Computed values

At the TPSS level, AlN7Sc4Y2 (C2/m, #12) (remark: doubtful: it includes the strain energy of another functional's geometry) shows a mixing energy relative to Y3Sc4N7 and Al3Sc4N7 in the C2/m structure of 62.80 meV atom⁻¹.

At the HSE06+D3(BJ) level, the (11-20) facet of LaO6Y3 (P3m1, #156) (3.7 Å slab) shows a calculated Eg^dir of 4.092 eV.

At the DFT-r2SCAN level, boron substituting for carbon (B(C)) in CMoNTa (P-6m2, #187) (with 12.5% boron) shows a DOS within ~0.4 eV of EF of 0.431 states/eV per atom.

At the DFT-r2SCAN level, a (001)-oriented slab of titanium digermanide (~11 Å thick, outermost Ti replaced by Mo) shows a DOS within ~0.2 eV of EF of 0.664 states/eV per atom.

In the lab, GaTe (C2/m) shows an ionisation energy of 4.95 eV. At the HSE06@PBE level, a sheet of GaTe (R3m) (3 layers) (remark: doubtful) shows an ionization potential (IP) of 4.98 eV.

According to DFT-r2SCAN, AgAl4Ni3 (R-3m, #166) (remark: doubtful: it includes the strain energy of another functional's geometry) has an E_f of -0.24 eV per atom.

According to DFT-PBE, the (100) facet of orthorhombic palladium diselenide (12.6 Å slab) has a DOS within ~0.2 eV of EF of 0.471 states/eV per atom.

According to DFT-PBE, the (11-20) facet of PbPt (P63/mmc, #194) (8.6 Å slab) has a DOS within ~0.4 eV of EF of 0.480 states/eV per atom.

According to PW91, a two-dimensional (2D) nanosheet of S4SnZr (P2/m, #10) (2 ML) (remark: doubtful: the gap is so narrow that the bands may be crossed or inverted) has a calculated Eg^dir of 0.833 eV.

According to DFT-PBEsol, AlGa4N3P2 (R3m, #160) has a DOS within ~0.4 eV of EF of 0.060 states/eV per atom.

At the DFT-PBE level, the (100) facet of α-cristobalite-like carbon dioxide (9.9 Å slab) shows a conduction band minimum below the vacuum level of 3.36 eV.

According to DFT-PBE, a neutral selenium vacancy (V(Se)) in a sheet of GaSSeTl (36-atom simulation cell, with respect to the elemental phases) (remark: doubtful) has an E_form of 0.54 eV.